{"compound": "ScPt3Al2", "space_group": "P63/mmc", "method": "PBEsol", "lowest optical phonon at the zone centre (negative if imaginary) [cm⁻¹]": 48.71}
{"compound": "Mg₂La₈In", "space_group": "C2/m", "method": "PBEsol", "lowest optical phonon at the zone centre (negative if imaginary) [cm⁻¹]": 29.66}
{"compound": "ScTiNi", "space_group": "Pnma", "method": "PET-OMat-S (machine-learned potential)", "lowest optical phonon at the zone centre (negative if imaginary) [cm⁻¹]": 97.30}
{"compound": "LaAuZn₂Si", "space_group": "Imm2", "method": "PBEsol", "lowest optical phonon at the zone centre (negative if imaginary) [cm⁻¹]": 64.81}
{"compound": "Sc₄RuCu₂Ga", "space_group": "R3̄m", "method": "PET-OMAD-S (machine-learned potential)", "lowest optical phonon at the zone centre (negative if imaginary) [cm⁻¹]": 84.34}
{"compound": "MgZnSe2", "space_group": "Pmn21", "method": "SevenNet-0 (machine-learned potential)", "lowest optical phonon at the zone centre (negative if imaginary) [cm⁻¹]": 61.44}
{"compound": "Nb₁₁W", "space_group": "Immm", "method": "PET-OMat-S (machine-learned potential)", "lowest optical phonon at the zone centre (negative if imaginary) [cm⁻¹]": 95.02}
{"compound": "Ti₃N", "space_group": "R3̄c", "method": "PET-MAD-S 1.6 (machine-learned potential)", "lowest optical phonon at the zone centre (negative if imaginary) [cm⁻¹]": 145.7}
{"compound": "BaSrCdAs₂", "space_group": "Cmc2₁", "method": "PBEsol", "lowest optical phonon at the zone centre (negative if imaginary) [cm⁻¹]": 61.38}
{"compound": "In2TeSe", "space_group": "R-3m", "method": "PBEsol", "lowest optical phonon at the zone centre (negative if imaginary) [cm⁻¹]": 80.59}
{"compound": "La4Pd2Sn5", "space_group": "C2/m", "method": "PET-OMAD-S (machine-learned potential)", "lowest optical phonon at the zone centre (negative if imaginary) [cm⁻¹]": 57.49}
{"compound": "ZrPt4Pd", "space_group": "Cmcm", "method": "EAM (force field)", "lowest optical phonon at the zone centre (negative if imaginary) [cm⁻¹]": 48.22}
{"compound": "Rh2CuAl8", "space_group": "C2/m", "method": "PET-MAD-S 1.6 (machine-learned potential)", "lowest optical phonon at the zone centre (negative if imaginary) [cm⁻¹]": 85.22}
{"compound": "TiMoAlC", "space_group": "P63mc", "method": "PBEsol", "lowest optical phonon at the zone centre (negative if imaginary) [cm⁻¹]": 88.39}
{"compound": "Ru₃PtGeSi₃", "space_group": "P4mm", "method": "MACE-MPA-0 (machine-learned potential)", "lowest optical phonon at the zone centre (negative if imaginary) [cm⁻¹]": -28.05}
{"compound": "IrCo₂Pt", "space_group": "P4/nmm", "method": "PBEsol", "lowest optical phonon at the zone centre (negative if imaginary) [cm⁻¹]": 104.1}